Relaxed structures from a DFT study of Mg on Ga's site next to Si on Ga's site in GaAs (F-43m)

They can include metastable forms and reference structures, such as a clean host or a free molecule. Learned potentials proposed many of the starting structures, and made any amorphous part.

A periodic cell (As128Ga126MgSi), relaxed in HSE06:
256
Lattice="-11.3671 11.3671 11.3671 11.3671 -11.3671 11.3671 11.3671 11.3671 -11.3671" pbc="T T T"
As 12.784 9.942 -9.944
Ga 11.362 8.524 -8.517
Ga 8.523 11.362 -8.517
As 7.104 7.105 -7.104
As 12.778 7.104 -7.093
As 9.942 9.942 -7.094
As 7.104 12.778 -7.093
Ga 11.349 5.688 -5.663
Ga 8.52 8.52 -5.668
Ga 5.687 11.35 -5.663
As 12.787 4.265 -4.26
As 4.265 12.787 -4.26
As 9.928 7.106 -4.23
As 7.106 9.928 -4.23
Ga 11.369 2.842 -2.842
Ga 8.495 5.641 -2.843
Ga 14.203 5.69 -2.834
Ga 5.641 8.495 -2.843
Ga 11.377 8.557 -2.845
Ga 2.842 11.37 -2.842
Ga 8.557 11.378 -2.845
Ga 5.689 14.204 -2.834
As 9.983 9.984 -1.467
As 1.424 1.425 -1.421
As 12.79 1.421 -1.421
As 18.471 1.42 -1.422
As 4.27 4.271 -1.386
As 9.96 4.272 -1.418
As 15.63 4.261 -1.422
As 7.004 7.005 -1.422
As 12.781 7.107 -1.419
As 4.271 9.96 -1.418
As 1.42 12.79 -1.421
As 7.106 12.781 -1.419
As 4.261 15.63 -1.422
Ga 0 0 0.004
Ga 11.359 0.011 -0.002
Ga 2.827 2.827 0.029
Ga 14.225 2.828 0.002
Ga 19.888 2.84 0.002
Ga 8.523 2.852 -0.033
Si 5.661 5.662 -0.03
Ga 11.392 5.675 0.034
Ga 17.046 5.684 0.002
Ga 2.852 8.524 -0.033
Mg 8.521 8.52 0.014
Ga 14.201 8.527 0.002
Ga 0.01 11.359 -0.002
Ga 5.675 11.392 0.034
Ga 2.828 14.225 0.002
Ga 8.526 14.201 0.002
Ga 5.683 17.047 0.002
Ga 2.84 19.888 0.002
As 12.781 -1.414 1.42
As 18.474 -1.424 1.423
As 4.26 1.408 1.422
As 9.931 1.44 1.419
As 15.64 1.41 1.423
As 21.309 1.417 1.423
As 12.815 4.24 1.423
As 1.407 4.26 1.422
As 7.066 4.309 1.378
As 18.468 4.26 1.423
As 4.309 7.066 1.378
As 1.44 9.931 1.419
As 12.779 9.947 1.42
As -1.414 12.781 1.42
As 4.24 12.815 1.423
As 9.946 12.779 1.42
As 1.41 15.64 1.423
As -1.424 18.474 1.423
As 4.26 18.469 1.423
As 10.008 7.064 1.462
As 7.064 10.008 1.462
Ga 17.049 -2.843 2.843
Ga 2.835 -0.009 2.848
Ga 8.522 0.004 2.836
Ga 14.209 0 2.842
Ga -0.01 2.836 2.848
Ga 11.371 2.845 2.841
Ga 17.053 2.833 2.85
Ga 5.658 2.851 2.831
Ga 2.85 5.658 2.831
Ga 8.558 5.712 2.845
Ga 14.214 5.681 2.848
Ga 0.004 8.523 2.836
Ga 5.712 8.559 2.844
Ga 2.845 11.371 2.841
Ga -0.001 14.21 2.842
Ga 5.68 14.215 2.848
Ga -2.844 17.049 2.843
Ga 2.833 17.053 2.85
Ga 11.385 8.501 2.856
Ga 8.5 11.385 2.856
As 7.103 1.439 4.245
As 1.438 7.104 4.245
As 7.104 -4.264 4.262
As 4.271 -1.423 4.255
As 9.942 -1.416 4.259
As 15.63 -1.42 4.264
As 1.42 1.42 4.262
As 12.787 1.42 4.263
As 9.931 4.245 4.265
As -1.423 4.271 4.255
As 4.264 4.264 4.271
As 15.635 4.259 4.267
As -4.264 7.104 4.262
As 7.108 7.109 4.261
As 12.811 7.104 4.284
As -1.417 9.943 4.259
As 4.245 9.932 4.265
As 9.948 9.948 4.252
As 1.419 12.787 4.263
As 7.103 12.811 4.284
As -1.421 15.63 4.264
As 4.258 15.635 4.267
Ga 5.681 -5.68 5.687
Ga 11.37 -5.682 5.687
Ga 2.851 -2.841 5.676
Ga 8.522 -2.839 5.68
Ga 14.19 -2.837 5.665
Ga 0 0 5.688
Ga 5.682 0.01 5.672
Ga 11.364 0.002 5.682
Ga 2.838 2.838 5.688
Ga 8.524 2.836 5.692
Ga 14.21 2.84 5.685
Ga -2.841 2.851 5.676
Ga -5.681 5.681 5.687
Ga 0.01 5.682 5.672
Ga 5.692 5.692 5.685
Ga 11.364 5.683 5.675
Ga -2.839 8.522 5.68
Ga 2.836 8.525 5.692
Ga 8.534 8.534 5.68
Ga -5.682 11.371 5.687
Ga 0.001 11.365 5.682
Ga 5.683 11.364 5.675
Ga 11.363 11.363 5.678
Ga -2.837 14.19 5.665
Ga 2.839 14.211 5.685
As 7.102 -7.096 7.113
As 12.797 -7.107 7.116
As 4.261 -4.262 7.106
As 9.943 -4.261 7.103
As 15.609 -4.263 7.074
As 1.439 -1.421 7.086
As 7.102 -1.414 7.098
As 12.786 -1.418 7.103
As -1.422 1.44 7.086
As 4.266 1.423 7.103
As 9.943 1.416 7.108
As -4.262 4.261 7.106
As 1.423 4.267 7.103
As 7.105 4.265 7.105
As 12.784 4.261 7.101
As -7.096 7.102 7.113
As -1.414 7.102 7.098
As 4.264 7.106 7.105
As 9.947 7.106 7.102
As -4.262 9.943 7.103
As 1.416 9.944 7.108
As 7.105 9.948 7.102
As -7.108 12.798 7.116
As -1.418 12.786 7.103
As 4.26 12.784 7.101
As -4.263 15.609 7.074
Ga 11.363 -8.525 8.527
Ga 8.52 -5.676 8.53
Ga 14.205 -5.657 8.521
Ga 5.679 -2.835 8.522
Ga 11.359 -2.835 8.517
Ga 2.841 0.002 8.523
Ga 8.522 -0.001 8.527
Ga 0.002 2.841 8.523
Ga 5.685 2.845 8.526
Ga 11.365 2.842 8.525
Ga -2.836 5.679 8.522
Ga 2.845 5.685 8.526
Ga 8.528 5.687 8.524
Ga 14.207 5.682 8.524
Ga -5.677 8.52 8.53
Ga -0.001 8.523 8.527
Ga 5.686 8.528 8.524
Ga 11.369 8.526 8.524
Ga -8.526 11.364 8.527
Ga -2.835 11.359 8.517
Ga 2.841 11.366 8.525
Ga 8.526 11.369 8.524
Ga -5.658 14.206 8.521
Ga 5.681 14.208 8.524
As 9.941 -7.105 9.946
As 7.099 -4.258 9.947
As 12.776 -4.261 9.943
As 4.259 -1.42 9.946
As 9.945 -1.421 9.948
As 1.436 1.437 9.945
As 7.103 1.421 9.947
As -1.421 4.26 9.946
As 4.27 4.271 9.947
As 9.945 4.263 9.946
As -4.258 7.099 9.947
As 1.421 7.104 9.947
As 7.109 7.109 9.945
As 12.786 7.104 9.945
As -7.105 9.941 9.946
As -1.421 9.945 9.947
As 4.263 9.946 9.946
As 9.949 9.949 9.945
As -4.261 12.777 9.943
Ga 0.003 0.003 11.338
Ga 11.356 -5.684 11.365
Ga 8.521 -2.84 11.365
Ga 5.679 0 11.365
Ga 8.529 2.838 11.366
Ga 2.85 2.85 11.364
Ga 0 5.68 11.365
Ga 5.689 5.689 11.366
Ga 11.36 5.689 11.368
Ga -2.841 8.521 11.365
Ga 2.838 8.529 11.366
Ga 8.529 8.529 11.368
Ga -5.684 11.357 11.365
Ga 5.689 11.361 11.368
As 4.261 -4.261 12.79
As 9.943 -4.26 12.785
As 7.101 -1.423 12.786
As 4.26 1.42 12.787
As -4.261 4.261 12.79
As 1.42 4.261 12.787
As 7.106 4.261 12.787
As -1.423 7.101 12.786
As 4.261 7.107 12.787
As -4.26 9.944 12.785
Ga 8.521 -5.68 14.204
Ga 5.68 -2.84 14.212
Ga 2.835 -0.005 14.203
Ga 8.527 -0.008 14.201
Ga -0.005 2.836 14.203
Ga 5.683 2.838 14.203
Ga -2.84 5.68 14.212
Ga 2.838 5.683 14.203
Ga -5.681 8.522 14.204
Ga -0.008 8.528 14.201
As 4.261 -1.415 15.635
As 1.42 1.42 15.629
As 7.104 1.411 15.619
As -1.416 4.262 15.635
As 4.259 4.259 15.622
As 1.411 7.104 15.619
Ga 2.841 2.841 17.046
Ga 5.679 5.679 17.038
Ga 2.855 -2.843 17.065
Ga -2.843 2.855 17.065
As 1.422 -1.418 18.471
As -1.419 1.422 18.471

A periodic cell (As128Ga126MgSi), relaxed in DD-r2SCAN (8.6% exact exchange):
256
Lattice="-11.3151 11.3151 11.3151 11.3151 -11.3151 11.3151 11.3151 11.3151 -11.3151" pbc="T T T"
As 12.726 9.896 -9.898
As 9.896 12.726 -9.898
Ga 11.31 8.485 -8.478
Ga 8.484 11.31 -8.478
As 7.072 7.072 -7.071
As 12.72 7.071 -7.061
As 9.896 9.897 -7.062
As 7.071 12.72 -7.061
Ga 11.298 5.661 -5.638
Ga 8.481 8.481 -5.643
Ga 5.661 11.298 -5.638
As 12.728 4.246 -4.24
As 9.883 7.074 -4.212
As 7.073 9.883 -4.212
As 4.245 12.729 -4.24
Ga 11.317 2.829 -2.828
Ga 16.97 2.828 -2.83
Ga 8.457 5.615 -2.832
Ga 14.138 5.664 -2.821
Ga 5.615 8.458 -2.832
Ga 11.326 8.518 -2.833
Ga 2.829 11.318 -2.828
Ga 8.518 11.326 -2.833
Ga 5.663 14.139 -2.821
As 9.939 9.94 -1.462
As 1.417 1.417 -1.414
As 12.731 1.414 -1.414
As 18.386 1.413 -1.415
As 4.248 4.248 -1.382
As 15.558 4.242 -1.415
As 9.914 4.252 -1.411
As 6.975 6.975 -1.42
As 12.722 7.074 -1.413
As 4.251 9.914 -1.411
As 1.414 12.732 -1.414
As 7.074 12.723 -1.413
As 4.241 15.558 -1.415
As 1.413 18.386 -1.415
Ga -0.001 0 0.004
Ga 11.307 0.01 -0.002
Ga 2.812 2.813 0.029
Ga 8.485 2.838 -0.032
Ga 14.16 2.815 0.002
Ga 19.796 2.827 0.003
Si 5.636 5.637 -0.03
Ga 11.34 5.649 0.035
Ga 16.968 5.658 0.003
Ga 2.837 8.486 -0.032
Mg 8.483 8.483 0.014
Ga 14.136 8.487 0.002
Ga 0.01 11.308 -0.002
Ga 5.648 11.34 0.035
Ga 8.487 14.136 0.002
Ga 2.815 14.16 0.002
Ga 5.657 16.969 0.003
Ga 2.827 19.797 0.003
As 12.723 -1.408 1.414
As 18.389 -1.418 1.417
As 4.24 1.401 1.416
As 9.886 1.432 1.413
As 15.568 1.404 1.416
As 1.401 4.241 1.416
As 12.757 4.22 1.417
As 18.384 4.24 1.417
As 7.037 4.286 1.375
As 4.286 7.037 1.375
As 1.432 9.886 1.413
As 12.72 9.901 1.413
As -1.408 12.723 1.414
As 9.901 12.721 1.413
As 4.22 12.757 1.417
As 1.403 15.569 1.416
As -1.418 18.39 1.417
As 4.24 18.384 1.417
As 9.963 7.029 1.457
As 7.029 9.963 1.457
Ga 16.971 -2.83 2.83
Ga 2.823 -0.009 2.835
Ga 8.483 0.004 2.824
Ga 14.144 0 2.829
Ga -0.01 2.823 2.835
Ga 5.632 2.836 2.82
Ga 11.319 2.832 2.829
Ga 16.975 2.82 2.836
Ga 2.836 5.633 2.82
Ga 8.52 5.684 2.834
Ga 14.149 5.655 2.835
Ga 0.004 8.484 2.824
Ga 5.684 8.521 2.834
Ga 11.333 8.461 2.843
Ga 2.831 11.319 2.829
Ga 8.461 11.333 2.843
Ga -0.001 14.145 2.829
Ga 5.654 14.15 2.835
Ga -2.831 16.971 2.83
Ga 2.82 16.975 2.836
As 7.072 -4.245 4.243
As 4.251 -1.417 4.236
As 9.897 -1.41 4.24
As 15.559 -1.414 4.244
As 1.414 1.414 4.242
As 7.071 1.431 4.227
As 12.729 1.413 4.244
As 9.887 4.224 4.247
As 15.563 4.239 4.247
As -1.417 4.252 4.236
As -4.245 7.072 4.243
As 1.431 7.071 4.227
As 7.076 7.076 4.242
As -1.41 9.897 4.24
As 4.224 9.887 4.247
As 9.902 9.902 4.232
As 1.412 12.729 4.244
As -1.415 15.559 4.244
As 4.239 15.564 4.248
As 4.244 4.245 4.251
As 12.753 7.071 4.265
As 7.071 12.753 4.265
Ga 2.838 -2.828 5.649
Ga 14.125 -2.824 5.639
Ga 5.656 0.01 5.647
Ga -2.828 2.838 5.649
Ga 0.009 5.656 5.647
Ga -2.824 14.125 5.639
Ga 5.655 -5.654 5.661
Ga 11.318 -5.656 5.661
Ga 8.482 -2.826 5.654
Ga 0 0 5.661
Ga 11.312 0.001 5.656
Ga 2.825 2.825 5.662
Ga 8.485 2.822 5.667
Ga 14.145 2.827 5.659
Ga -5.655 5.655 5.661
Ga 5.666 5.666 5.659
Ga 11.312 5.657 5.65
Ga -2.826 8.483 5.654
Ga 2.822 8.486 5.667
Ga 8.495 8.495 5.654
Ga -5.656 11.318 5.661
Ga 0.001 11.313 5.656
Ga 5.657 11.312 5.65
Ga 11.31 11.311 5.651
Ga 2.826 14.146 5.659
As 15.537 -4.244 7.042
As -4.244 15.537 7.042
As 7.069 -7.063 7.081
As 12.738 -7.075 7.082
As 4.241 -4.242 7.074
As 9.897 -4.242 7.07
As 1.433 -1.414 7.053
As 7.07 -1.408 7.066
As 12.727 -1.412 7.07
As -1.415 1.434 7.053
As 4.247 1.417 7.071
As 9.898 1.409 7.076
As -4.243 4.242 7.074
As 1.416 4.247 7.071
As 7.073 4.245 7.073
As 12.725 4.241 7.069
As -7.063 7.07 7.081
As -1.408 7.07 7.066
As 4.245 7.073 7.073
As 9.902 7.073 7.07
As -4.242 9.897 7.07
As 1.409 9.898 7.076
As 7.073 9.902 7.07
As -7.076 12.738 7.082
As -1.412 12.728 7.07
As 4.241 12.726 7.069
Ga 11.311 -8.487 8.488
Ga 8.481 -5.65 8.491
Ga 14.139 -5.632 8.481
Ga 5.653 -2.823 8.483
Ga 11.307 -2.822 8.478
Ga 2.828 0.002 8.484
Ga 8.483 -0.001 8.488
Ga 0.002 2.828 8.484
Ga 5.659 2.832 8.487
Ga 11.313 2.828 8.486
Ga -2.823 5.653 8.483
Ga 2.832 5.659 8.487
Ga 8.489 5.66 8.485
Ga 14.142 5.656 8.485
Ga -5.651 8.481 8.491
Ga -0.002 8.484 8.488
Ga 5.66 8.489 8.485
Ga 11.317 8.487 8.485
Ga -8.487 11.311 8.488
Ga -2.823 11.307 8.478
Ga 2.828 11.314 8.486
Ga 8.486 11.317 8.485
Ga -5.633 14.14 8.481
As 9.895 -7.073 9.901
As 7.067 -4.238 9.902
As 12.718 -4.242 9.898
As 4.239 -1.414 9.901
As 9.899 -1.415 9.902
As 1.43 1.431 9.9
As 7.071 1.414 9.901
As -1.414 4.24 9.901
As 9.9 4.244 9.901
As 4.251 4.251 9.901
As -4.239 7.067 9.902
As 1.414 7.071 9.901
As 7.076 7.077 9.9
As -7.073 9.896 9.901
As -1.415 9.899 9.902
As 4.243 9.9 9.901
As 9.903 9.903 9.899
As -4.242 12.718 9.898
Ga 11.305 -5.658 11.313
Ga 8.482 -2.827 11.313
Ga 0.004 0.004 11.286
Ga 5.653 0 11.313
Ga 2.837 2.838 11.312
Ga 8.49 2.825 11.314
Ga 0 5.654 11.313
Ga 5.663 5.663 11.315
Ga 11.308 5.663 11.316
Ga -2.828 8.482 11.313
Ga 2.825 8.49 11.314
Ga 8.489 8.49 11.316
Ga -5.658 11.305 11.313
Ga 5.663 11.309 11.316
As 4.241 -4.241 12.732
As 9.898 -4.24 12.727
As 7.068 -1.416 12.727
As 4.241 1.413 12.728
As -4.242 4.241 12.732
As 1.413 4.241 12.728
As 7.074 4.242 12.728
As -1.417 7.069 12.727
As 4.241 7.074 12.728
As -4.24 9.898 12.727
Ga 8.482 -5.654 14.139
Ga 5.654 -2.827 14.147
Ga 2.822 -0.005 14.138
Ga 8.488 -0.008 14.137
Ga -0.005 2.822 14.138
Ga 5.657 2.825 14.138
Ga -2.827 5.654 14.147
Ga 2.824 5.657 14.138
Ga -5.654 8.483 14.139
Ga -0.008 8.488 14.137
As 7.071 1.404 15.548
As 1.404 7.072 15.548
As 4.241 -1.409 15.563
As 1.413 1.413 15.558
As -1.409 4.242 15.563
As 4.239 4.24 15.551
Ga 2.842 -2.83 16.987
Ga -2.83 2.843 16.987
Ga 2.827 2.828 16.968
Ga 5.653 5.653 16.96
As 1.415 -1.412 18.387
As -1.412 1.415 18.387

A periodic cell (As128Ga126MgSi), relaxed in r2SCAN:
256
Lattice="-11.3357 11.3357 11.3357 11.3357 -11.3357 11.3357 11.3357 11.3357 -11.3357" pbc="T T T"
As 12.749 9.914 -9.916
As 9.914 12.749 -9.916
Ga 11.33 8.5 -8.493
Ga 8.5 11.33 -8.493
As 7.085 7.085 -7.084
As 12.743 7.084 -7.073
As 9.914 9.915 -7.074
As 7.084 12.743 -7.073
Ga 8.496 8.496 -5.653
Ga 11.318 5.671 -5.648
Ga 5.671 11.319 -5.648
As 12.752 4.253 -4.248
As 9.901 7.087 -4.219
As 7.087 9.901 -4.219
As 4.253 12.752 -4.248
Ga 11.338 2.834 -2.834
Ga 17.001 2.833 -2.835
Ga 8.472 5.625 -2.838
Ga 14.164 5.674 -2.826
Ga 5.625 8.473 -2.838
Ga 11.347 8.534 -2.838
Ga 2.834 11.338 -2.834
Ga 8.534 11.347 -2.838
Ga 5.674 14.164 -2.826
Ga 2.833 17.002 -2.835
As 9.957 9.957 -1.464
As 1.419 1.419 -1.417
As 12.755 1.417 -1.417
As 18.419 1.416 -1.418
As 15.586 4.25 -1.418
As 4.255 4.255 -1.385
As 9.932 4.26 -1.414
As 6.988 6.988 -1.422
As 12.745 7.087 -1.415
As 4.259 9.932 -1.414
As 7.087 12.745 -1.415
As 1.416 12.755 -1.417
As 4.249 15.586 -1.418
As 1.415 18.42 -1.418
Ga -0.001 0 0.005
Ga 11.328 0.01 -0.002
Ga 2.817 2.818 0.029
Ga 8.501 2.843 -0.033
Ga 14.186 2.82 0.002
Ga 19.833 2.832 0.003
Si 5.646 5.647 -0.031
Ga 11.361 5.659 0.035
Ga 16.999 5.668 0.003
Ga 2.843 8.501 -0.033
Mg 8.497 8.498 0.014
Ga 14.161 8.503 0.002
Ga 0.01 11.328 -0.002
Ga 5.658 11.361 0.035
Ga 2.82 14.186 0.002
Ga 8.502 14.162 0.002
Ga 5.667 17 0.003
Ga 2.832 19.833 0.003
As 12.746 -1.41 1.416
As 18.423 -1.42 1.42
As 4.248 1.404 1.419
As 9.904 1.435 1.416
As 15.597 1.406 1.419
As 1.403 4.248 1.419
As 12.78 4.228 1.42
As 18.417 4.248 1.42
As 7.05 4.294 1.378
As 4.293 7.051 1.378
As 1.435 9.904 1.415
As 12.743 9.919 1.416
As -1.411 12.746 1.416
As 9.919 12.744 1.416
As 4.228 12.781 1.42
As 1.406 15.597 1.419
As -1.421 18.423 1.42
As 4.248 18.417 1.42
As 9.98 7.043 1.459
As 7.043 9.981 1.459
Ga 17.001 -2.835 2.835
Ga 2.828 -0.009 2.84
Ga 8.499 0.004 2.829
Ga 14.17 0 2.835
Ga -0.01 2.828 2.84
Ga 5.643 2.842 2.825
Ga 11.34 2.837 2.834
Ga 17.006 2.825 2.842
Ga 2.841 5.643 2.825
Ga 8.537 5.695 2.839
Ga 14.175 5.665 2.84
Ga 0.004 8.499 2.829
Ga 5.694 8.537 2.839
Ga 11.354 8.476 2.848
Ga 2.837 11.34 2.834
Ga 8.476 11.354 2.849
Ga -0.001 14.17 2.835
Ga 5.665 14.175 2.84
Ga -2.836 17.002 2.835
Ga 2.825 17.006 2.842
As 4.259 -1.419 4.243
As 9.915 -1.413 4.247
As 7.084 1.434 4.234
As -1.42 4.259 4.243
As 1.433 7.084 4.234
As 7.089 7.089 4.249
As -1.413 9.915 4.247
As 9.92 9.92 4.24
As 7.084 -4.252 4.251
As 15.587 -1.417 4.252
As 1.416 1.416 4.25
As 12.752 1.415 4.251
As 9.905 4.232 4.255
As 15.592 4.247 4.255
As 4.252 4.252 4.259
As -4.253 7.085 4.251
As 12.776 7.084 4.273
As 4.232 9.905 4.255
As 1.415 12.752 4.251
As 7.084 12.776 4.273
As -1.417 15.587 4.252
As 4.247 15.592 4.255
Ga 14.15 -2.829 5.649
Ga -2.829 14.15 5.649
Ga 5.665 -5.665 5.672
Ga 11.338 -5.666 5.671
Ga 2.843 -2.833 5.66
Ga 8.498 -2.831 5.664
Ga 0 0 5.672
Ga 5.666 0.01 5.657
Ga 11.333 0.001 5.667
Ga -2.834 2.843 5.66
Ga 2.83 2.83 5.673
Ga 8.501 2.827 5.677
Ga 14.171 2.832 5.669
Ga -5.665 5.665 5.672
Ga 0.009 5.666 5.657
Ga 5.676 5.676 5.669
Ga 11.333 5.668 5.661
Ga -2.831 8.498 5.664
Ga 2.827 8.501 5.677
Ga 8.51 8.511 5.664
Ga -5.666 11.339 5.671
Ga 0.001 11.333 5.667
Ga 5.667 11.333 5.661
Ga 11.331 11.331 5.662
Ga 2.831 14.171 5.669
As 7.082 -7.076 7.094
As 12.761 -7.088 7.095
As 4.249 -4.25 7.087
As 15.565 -4.251 7.054
As 9.915 -4.25 7.083
As 1.436 -1.417 7.066
As 7.082 -1.41 7.078
As 12.75 -1.414 7.083
As -1.418 1.436 7.066
As 4.254 1.419 7.084
As 9.916 1.411 7.089
As -4.25 4.249 7.087
As 12.749 4.249 7.082
As 1.419 4.255 7.084
As 7.086 4.253 7.085
As -7.076 7.083 7.094
As -1.411 7.083 7.078
As 4.252 7.086 7.085
As 9.92 7.086 7.083
As -4.25 9.915 7.083
As 1.411 9.916 7.089
As 7.086 9.92 7.083
As 4.248 12.749 7.082
As -7.088 12.761 7.095
As -1.414 12.751 7.083
As -4.252 15.565 7.054
Ga 11.331 -8.502 8.504
Ga 8.496 -5.66 8.507
Ga 14.165 -5.642 8.497
Ga 5.663 -2.828 8.499
Ga 11.327 -2.827 8.494
Ga 2.833 0.002 8.5
Ga 8.499 -0.001 8.504
Ga 0.002 2.833 8.5
Ga 5.669 2.837 8.502
Ga 11.334 2.834 8.502
Ga -2.828 5.663 8.499
Ga 2.837 5.669 8.502
Ga 8.504 5.671 8.501
Ga -5.661 8.497 8.507
Ga -0.002 8.499 8.504
Ga 5.67 8.504 8.501
Ga 11.338 8.502 8.5
Ga -8.502 11.332 8.504
Ga -2.828 11.328 8.494
Ga 2.833 11.334 8.502
Ga 8.502 11.338 8.5
Ga -5.643 14.165 8.497
As 9.913 -7.085 9.919
As 7.079 -4.246 9.92
As 12.741 -4.249 9.916
As 4.247 -1.416 9.919
As 9.917 -1.417 9.92
As 1.433 1.433 9.918
As 7.084 1.417 9.919
As -1.417 4.247 9.919
As 4.259 4.259 9.919
As 9.918 4.252 9.919
As -4.246 7.08 9.92
As 1.417 7.084 9.919
As 7.089 7.09 9.918
As -7.086 9.914 9.919
As -1.418 9.917 9.92
As 4.251 9.918 9.919
As 9.921 9.921 9.917
As -4.25 12.741 9.916
Ga 11.325 -5.668 11.334
Ga 8.497 -2.833 11.334
Ga 0.004 0.004 11.306
Ga 5.664 0 11.334
Ga 2.843 2.843 11.333
Ga 8.505 2.83 11.335
Ga 0 5.664 11.334
Ga 5.673 5.674 11.335
Ga 11.329 5.674 11.336
Ga -2.833 8.497 11.334
Ga 2.83 8.505 11.335
Ga 8.505 8.505 11.337
Ga -5.668 11.325 11.334
Ga 5.673 11.329 11.336
As 9.916 -4.248 12.75
As -4.248 9.916 12.75
As 4.249 -4.249 12.755
As 7.081 -1.419 12.75
As 4.248 1.416 12.752
As -4.249 4.249 12.755
As 1.416 4.249 12.752
As 7.087 4.249 12.751
As -1.419 7.081 12.75
As 4.249 7.087 12.751
Ga 8.498 -5.664 14.165
Ga 5.664 -2.832 14.173
Ga 2.827 -0.005 14.164
Ga 8.504 -0.008 14.162
Ga -0.005 2.827 14.164
Ga 5.667 2.83 14.163
Ga -2.832 5.665 14.173
Ga 2.829 5.668 14.163
Ga -5.665 8.498 14.165
Ga -0.009 8.504 14.162
As 4.249 -1.412 15.592
As 1.416 1.416 15.586
As 7.084 1.407 15.576
As -1.412 4.249 15.592
As 4.247 4.247 15.579
As 1.406 7.085 15.576
Ga 2.848 -2.835 17.018
Ga -2.835 2.848 17.018
Ga 2.833 2.833 16.999
Ga 5.663 5.663 16.99
As 1.418 -1.414 18.42
As -1.415 1.418 18.42
